r²SCAN gives SbGa₃P₃As (R3m, no. 160) (remark: without LO-TO splitting) a highest optical phonon frequency at Γ of 367 cm-1. HSE gives NbIrCo (P63/mmc) (at 12 GPa) (remark: without LO-TO splitting) a highest optical phonon frequency at Γ of 267 cm-1. GGA-PBEsol predicts that InAl₃AsSb₃ (R3m, no. 160) (on the lattice of GaAl3AsSb3) (remark: without LO-TO splitting) has a highest optical phonon frequency at Γ of 365 cm-1. r²SCAN gives GaAsS4 (I-4) (at 3 GPa) (remark: without LO-TO splitting) a highest optical phonon frequency at Γ of 418 cm-1. r²SCAN predicts that In₃Ga₂P₃As₂ (Imm2, no. 44) (remark: without LO-TO splitting) has a highest optical phonon frequency at Γ of 345 cm-1. GGA-PBEsol predicts that Rb₂Ag₂SeTe (P-6m2, no. 187) (-1% biaxial strain in the (10-10) plane) (remark: without LO-TO splitting) has a highest optical phonon frequency at Γ of 169 cm-1. GGA-PBEsol predicts that VCr (Pm-3m, no. 221) (remark: without LO-TO splitting) has a highest optical phonon frequency at Γ of 324 cm-1. PET-MAD-S 1.6+D3(BJ) (machine-learned potential) predicts that KLiMgTe₂ (I-4m2, no. 119) (remark: without LO-TO splitting) has a highest optical phonon frequency at Γ of 322 cm-1.